The (10-10) surface of LaRuZn [P-62m] (12.0 Å film) was studied in PET-MAD-S 1.6 (machine-learned potential), where its surface energy per unit area equals 1.13 J m⁻².
Within PET-MAD-S 1.6 (machine-learned potential), CuSbSe(100) surface [Pmn21, orthorhombic] (slab thickness = 5.7 Å) is found to have a surface energy per unit area of 0.38 J m⁻².
Within LDA, Ca2CdAsBi(100) surface [Cmc21, orthorhombic] (slab thickness = 6.7 Å) (remark: doubtful: it includes the strain energy of another functional's geometry) is found to have a surface energy per unit area of 0.84 J m⁻².
Within r2SCAN, the (10-10) surface of Y2Pt3Cu [P63/mmc] (4.7 Å film) is found to have a surface energy per unit area of 1.57 J m⁻².
Within AM05, the (010) surface of WMo [Amm2] (8.9 Å film) (remark: doubtful: it includes the strain energy of another functional's geometry) is found to have a surface energy per unit area of 3.52 J m⁻².
Within PET-OMat-S (machine-learned potential), the (110) surface of Ta3Mo2Fe [P4/mmm] (4.5 Å film) is found to have a surface energy per unit area of 2.47 J m⁻².
MnCo3B2(110) surface [Fmm2, orthorhombic] (slab thickness = 3.6 Å) was studied in PBEsol, where its surface energy per unit area equals 2.96 J m⁻².
Within CHGNet 0.3.0 (machine-learned potential), iron diantimonide(001) surface [Pnnm, orthorhombic] (slab thickness = 4.7 Å) is found to have a surface energy per unit area of 0.55 J m⁻².